Simulation summary

When Bi1 Ga1 O6 W1 (space group P312) is calculated with r2SCAN, the hole mass (harmonic mean over directions) is 0.565 m_e, the shear modulus (Hill average) is 65.40 GPa, the Young's modulus (Hill average) is 171.5 GPa, the elastic constant C11 is 281.9 GPa, the elastic constant C12 is 134.8 GPa and the elastic constant C13 is 101.7 GPa.
We ran HSE06 on Cr<sub>2</sub>AlC MAX phase and found that its volume is 11 Å³/atom.
We ran mBEEF on B2 Fe2 Hf1 (space group I4/mmm) (under biaxial strain of +1.5% in the (001) plane) and found that its volume is 10 Å³/atom.
When Ag4 Au1 In1 (space group Cmmm) is calculated with HSE06, the calculated band gap is 0.0 eV.
We ran HSE06 on Ir2 La1 Si1 Sn1 (space group I4mm) (remark: without LO-TO splitting) and found that its highest zone-center phonon frequency is 371 cm-1.
When BaAu2HfS4 (space group I222) is calculated with PBEsol, the volume is 25 Å³/atom.
We ran PET-OMat-S (machine-learned potential) on Hf1 Si1 Ta1 (space group P-62m) and found that its volume is 18 Å³/atom.
When h-W<sub>2</sub>N<sub>3</sub> (uniaxial strain ε = +2.4% along [0001]) is calculated with LDA, the density of states within about 0.2 eV of the Fermi level is 0.425 states/eV per atom.